Q: What does HSE06 on r2SCAN geometries give for an O atom (bonded to 2 In and 2 Zn; 3.01 Å from the defect) at an O vacancy holding two H (charge 0; as two H on metals; the missing O was bonded to 3 In; nearest metals In at 2.0 Å, In at 2.3 Å, In at 2.8 Å, Zn at 3.5 Å and Zn at 3.6 Å) in amorphous InZnO_x (In/Zn = 1/5) (remark: such values missed their lab check; a learned potential made the glass)?
A: The quadrupole coupling C_Q of ¹⁷O is -0.99 MHz.

Q: What does optB88-vdW//rev-vdW-DF2 give for the reaction C2H6* → 2 CH3* on Mo/N-terminated β-Mo2N(001) (remark: the same calculation in rev-vdW-DF2 missed its lab check)?
A: The activation barrier from the adsorbed reactant is 2.39 eV and the energy of the transition state relative to the gas-phase reactant is 2.01 eV.

Task: estimate the harmonic transition-state theory on rev-vdW-DF2 result for Rh(CH2CHCH2)3(ads) → Rh(CH2CHCH2)2(ads) + CH2CHCH2(ads) on Rh(211) (remark: this method missed its lab check on barriers; it probably has a faster way to split; DFT didn't follow the whole path).
Answer: log10 of the forward rate constant in s⁻¹ (200 °C) 10.2, log10 of the forward rate constant in s⁻¹ (300 °C) 10.5, log10 of the forward rate constant in s⁻¹ (400 °C) 10.8, log10 of the backward rate constant in s⁻¹ (300 °C, per site at unit coverages) -1.3 and log10 of the reaction probability per collision from the gas (300 °C) 0.0

Task: estimate the LDA result for tetragonal (P42/nmc) ZrO2 with Be on 3.12% of the cation sites and compensating vacancies on 1.56% of the O sites (clamped to the polar phase's (001) plane at -2% biaxial strain, in its own lowest orientation, one quasi-random Zr31BeO63 cell) (remark: not checked against measurements).
Answer: shortest edge of the pseudocubic cell 4.934 Å, middle edge of the pseudocubic cell 5.055 Å and longest edge of the pseudocubic cell 5.104 Å

Q: What does LAK on r2SCAN geometries give for an O atom (bonded to 1 In and 3 Zn at 1.89 to 2.47 Å) in a-InGaZnO4 (cooling rate 3 K/ps) (pristine structure from quench run 3) (remark: such values missed their lab check; a learned potential made the glass)?
A: The quadrupole coupling C_Q of ¹⁷O is 2.29 MHz.

Task: estimate the B3LYP-D4/C-PCM result for the fourth intermediate in the aqueous cleavage of the Ge-O bond of Ge(OH)3-OSiH3 (a cluster model of SiGe's oxide) by two HF (3 further explicit waters, etchant at 1 mol/L, its parts already together, associative path; at this point: adduct).
Answer: Ge-O distance (bond to the leaving group) 2.020 Å

Task: estimate the r2SCAN ΔSCF on r2SCAN+rVV10 geometries result for a C atom (in C3H7ClSi; bonded to 2 H, C and Si) of the adsorbed product of the step O-Si(nPr)Cl2* + H → O-Si(nPr)Cl* + HCl (earlier: Si(nPr)Cl3 binds at O-H and loses Cl as HCl) on α-cristobalite SiO2(101) slab with single (Q3) silanols at a coverage of 4.9 nm⁻² (at a coverage of 0.61/nm²) (remark: not checked against measurements; the product may have lower forms).
Answer: core-level C 1s binding-energy shift (relative to C bonded to 2 H, C and Si in gaseous Si(nPr)Cl3) -0.67 eV, initial-state part of the C 1s shift (relative to C bonded to 2 H, C and Si in gaseous Si(nPr)Cl3) 0.02 eV and final-state (screening) part of the C 1s shift (relative to C bonded to 2 H, C and Si in gaseous Si(nPr)Cl3) -0.69 eV

Q: What does HSE06 give for a near-interfacial N-DB (backed by 2 Si, H added) in the Si2N2O/Si(001) stack (d_int = 3.2 Å (in a-Si2N2O, from interface #2)) (remark: one site in one model; a lower structure may be missing; not checked against measurements)?
A: The binding energy (positive if bound) relative to a free H atom (charge 0 before and after) is 5.13 eV, the binding energy (positive if bound) relative to a free H atom (Fermi level at the VBM of Si) is 5.02 eV, the binding energy (positive if bound) relative to a free H atom (Fermi level at mid-gap of Si) is 4.46 eV and the binding energy (positive if bound) relative to a free H atom (Fermi level at the CBM of Si) is 3.90 eV.

Task: estimate the rev-vdW-DF2 result for a 5-layer stack of BN in Ab Ba Ac Ba Ab stacking (site letters run upward through the stack, cations lowercase and anions uppercase) (remark: not checked against measurements).
Answer: spacing between the facing atomic planes of layers 1 and 2 (from the bottom) 3.285 Å, spacing between the facing atomic planes of layers 2 and 3 (from the bottom) 3.258 Å, spacing between the facing atomic planes of layers 3 and 4 (from the bottom) 3.258 Å and spacing between the facing atomic planes of layers 4 and 5 (from the bottom) 3.285 Å

Task: estimate the r2SCAN result for an interstitial H atom complexed with an As dopant on a N site (H_i–As_N) in GaN (charge +1, Cs symmetry, local vibrational mode: the 4th highest of 4, mostly of atoms other than the defect's H, in a phonon gap).
Answer: share of the mode's kinetic energy (on an N 1.03 Å from the defect's H) 0.62, share of the mode's kinetic energy (on a nearby As) 0.06, share of the mode's kinetic energy (on the defect's H) 0.05 and share of the mode's kinetic energy (on a Ga 1.89 Å from the defect's H) 0.03

Task: estimate the r2SCAN result for an O atom (bonded to 2 In, 1 Ga and 1 Zn; 3.81 Å from the defect) at interstitial H (charge +1; as a hydroxyl; nearest metals Ga at 2.5 Å, In at 2.5 Å, In at 2.6 Å, Ga at 2.7 Å and In at 2.8 Å) in a-InGaZnO (In:Ga:Zn = 4:2:3) (remark: not checked against measurements; a learned potential made the glass; without the cell's charged background, about 0.2 eV higher per unit of positive charge; with the core hole its sign may differ).
Answer: initial-state O 1s binding-energy shift (relative to its element's mean in the defect-free film) 0.09 eV and initial-state O 1s binding-energy shift (relative to the same atom without the defect) 0.06 eV

Task: estimate the HSE06 on r2SCAN geometries result for an O atom (bonded to 3 Ga; 2.93 Å from the defect) at an O vacancy (charge +2; the missing O was bonded to 3 Ga; nearest metals Ga at 2.3 Å, Ga at 2.3 Å, Ga at 2.6 Å, Ga at 2.8 Å and Ga at 3.5 Å) in amorphous Ga-Zn oxide (Ga:Zn = 5:1) (remark: such values missed their lab check; a learned potential made the glass).
Answer: quadrupole coupling C_Q of ¹⁷O 6.58 MHz

Task: estimate the PBEsol at r2SCAN's lattice result for a Si dopant on an Y site (SiY) in cubic Y2O3 (charge state -1, C1 symmetry).
Answer: mean distance from Si to 3 O neighbours (for the defect's Si) 1.717 Å

Task: estimate the HSE06 result for a Ti vacancy in a stack of amorphous HfO2 between TiN(001) electrodes with 5.2 more O per nm² (in the interfacial atomic layer of the electrode at interface 1, 5 N and 1 O nearest neighbours, areal density 8.6×10¹³ cm⁻²) (remark: one site in one model; includes another atom's leaving its site; only its sign was checked against measurements).
Answer: shift of the electron barrier (positive if the effective work function rises) -0.02 eV

Task: estimate the ωB97X-D3(BJ) result for gaseous RuH2(C6H6).
Answer: dipole moment 3.16 D

Q: What does r2SCAN give for interstitial Co at the (111) extrinsic stacking fault in cubic Si in Fd-3m, No. 227 (q = +1) (remark: not checked against measurements)?
A: The segregation energy (on the lowest site in or beside the fault, negative if bound) is -0.013 eV.

Task: estimate the harmonic transition-state theory on RPBE//rev-vdW-DF2 result for MoO2Cl2* + Si* → MoO2Cl* + SiCl* on Si-terminated Mo5Si3(110).
Answer: log10 of the backward rate constant in s⁻¹ (300 °C, per site at unit coverages) 4.6

Q: What does LAK on r2SCAN geometries give for an O atom (bonded to 3 In and 1 Zn; 3.66 Å from the defect) at an O vacancy holding two H (charge +2; as one H on metal and a hydroxyl; the missing O was bonded to 2 In and 1 Zn; nearest metals Zn at 1.9 Å, In at 2.0 Å, In at 2.3 Å, In at 3.2 Å and In at 3.4 Å) in amorphous InZnO_x (In/Zn = 1/1) (remark: such values missed their lab check; a learned potential made the glass)?
A: The quadrupole coupling C_Q of ¹⁷O is -1.60 MHz.

Task: estimate the PBEsol on r2SCAN+rVV10 geometries result for (In, H) co-doped anatase TiO2 (1 In_Ti + 1 H_i in 8 f.u.) (lowest-energy configuration found, zero stress, space group Cm, ideal anatase axes with a ≤ b) (remark: not checked against measurements).
Answer: mean Born effective charge of Ti along a 6.53 e, mean Born effective charge of Ti along b 5.84 e, mean Born effective charge of Ti along c 5.49 e, mean Born effective charge of In along a 3.82 e, mean Born effective charge of In along b 3.84 e and mean Born effective charge of In along c 3.77 e

Q: What does RPBE//r2SCAN+rVV10 give for the etch reaction ZrF4(s) + 3 H2(g) → ZrH3F(g) + 3 HF(g) of ZrF4 (bulk) in C2/c (remark: only r2SCAN+rVV10 has a lab check's verdict)?
A: The overall reaction energy per atom removed is 7.06 eV.

Q: What does PBEsol give for wurtzite GaN with Sr on 8.33% of the cation sites and Si on 8.33% of the cation sites (stress-free, one quasi-random Ga40Sr4Si4N48 cell, single domain) (remark: the same calculation in r2SCAN+rVV10 missed its lab check)?
A: The piezoelectric constant d33 is 4.3 pm/V, the piezoelectric constant d31 is -1.9 pm/V, the piezoelectric constant d15 is -4.4 pm/V and the piezoelectric constant d33,f of a clamped film (along c) is 3.14 pm/V.

Task: estimate the binary-encounter-Bethe (BEB) theory on Hartree-Fock orbitals with an ωB97M-V threshold result for gaseous ZnEt(tBu) (name: (tert-butyl)(ethyl)zinc) (remark: not checked against measurements).
Answer: peak total electron-impact ionization cross section 19.4 Å² and electron energy at the peak of the ionization cross section 75 eV

Q: What does PBEsol give for tetragonal LaCu2Si2 in I4/mmm, No. 139 (r2SCAN-relaxed structure)?
A: The product ρλ of resistivity and mean free path (constant mean free path, along a) is 16.2 ×10⁻¹⁶ Ω m², the product ρλ of resistivity and mean free path (constant mean free path, along c) is 13.4 ×10⁻¹⁶ Ω m² and the product ρλ of resistivity and mean free path (constant mean free path, from the conductivity's mean over directions) is 15.1 ×10⁻¹⁶ Ω m².

Task: estimate the r2SCAN result for a Mg dopant on an Al site (MgAl) in AlAs.
Answer: unpaired electrons (charge 0) 1 and unpaired electrons (charge -1) 0.0

Q: What does ωB97X-D3(BJ) give for gaseous IrCp(C2H4)2⁻ (doublet, anion of: (cyclopentadienyl)bis(ethylene)iridium) (remark: the ion is at best metastable)?
A: The Hirshfeld charge on the Ir atom is 0.16 e, the Hirshfeld charge on the cyclopentadienyl ligand is -0.49 e, the least positive Hirshfeld charge on one ethylene ligand is -0.34 e, the most positive Hirshfeld charge on one ethylene ligand is -0.33 e, the Hirshfeld spin population on the Ir atom is 0.53 and the Hirshfeld spin population on the cyclopentadienyl ligand is 0.28.

Q: What does RPBE give for a-HfO2/a-InGaZn4O7 interface with a nearby oxygen vacancy (0.9 Å into the amorphous InGaZn4O7 from interface 2, total charge 0, reaction: the O vacancy + H2 → 2 H on its cations) (remark: one path at one site in one model; more than one step, with one saddle converged; not checked against measurements)?
A: The forward barrier is 0.35 eV and the reverse barrier is 0.52 eV.

Task: estimate the RPBE result for diffusion of the W self-interstitial along the coincidence interface of tetragonal WSi2(110) with N-terminated TiN(111) (4:9 lattice match, 0.2° rotation, strains of 1.2% and 0.4% in TiN) (remark: the same calculation in r2SCAN missed its lab check; an idealized interface).
Answer: migration barrier (along [-111]) 2.19 eV and migration barrier (in the plane, perpendicular to [-111]) 2.19 eV

Task: estimate the PBEsol result for monoclinic (P21/c) HfO2 with Zr on 75% of the cation sites, the dopants successively filling adjacent cation planes perpendicular to the polar phase's b axis (Zr24Hf8O64 periodic cell, no epitaxial constraint, relaxed lattice) (remark: not checked against measurements).
Answer: energy relative to the polar Pca21 phase -54.4 meV per formula unit

Task: estimate the r2SCAN with spin–orbit coupling result for B33 ZrPd (after r2SCAN structural relaxation, unit cell with a < c < b) (remark: the lattice has imaginary phonons at 295 K in one or more functionals).
Answer: ballistic conductance per area (across the (111) plane) 0.449 ×10¹⁵ S/m²

Q: What does ωB97M-V/SMD//B3LYP-D4 give for the second transition state in the aqueous cleavage of the Si-N bond of Si(CH3)2(NH2)-NHSiH3 (a cluster model of SiCN) by H3PO4 (3 further explicit waters, etchant at 1 mol/L, associative path; at this point: H transfer)?
A: The Si-N Wiberg bond order (bond to the leaving group) is 0.66, the intrinsic atomic orbital charge on the central Si is 1.57 e and the intrinsic atomic orbital charge on the leaving N is -1.06 e.

Task: estimate the harmonic transition-state theory on r2SCAN+rVV10//rev-vdW-DF2 result for CHNH2(a) → CNH2(a) + H(a) on IrAl(110)-Al/Ir (remark: the same calculation in rev-vdW-DF2 missed its lab check on barriers).
Answer: log10 of the forward rate constant in s⁻¹ (200 °C) 4.6, log10 of the forward rate constant in s⁻¹ (300 °C) 6.1, log10 of the forward rate constant in s⁻¹ (400 °C) 7.1 and log10 of the backward rate constant in s⁻¹ (300 °C, per site at unit coverages) 1.0

Task: estimate the ωB97X-D3(BJ) result for gaseous ZrHCl2⁻ (triplet, anion of: dichlorohydridozirconium) (remark: a ground state's spin is unsure).
Answer: zero-point energy 0.153 eV